Computed values

rhenium at the [1-10] tilt Σ3 (112) symmetric coincidence-site-lattice grain boundary in BCC W, replacing the most tightly squeezed tungsten atom, one solute atom for every 0.74 nm²
functional: r²SCAN
remark: this method missed its lab check
segregation energy from substitutional solution in bulk tungsten (negative when the solute is bound): -0.13 eV